* Ti5Sn, (100) film, about 8 Å thick, with Zr for the outermost Ti: hybrid DFT (HSE06) electron work function 4.1 eV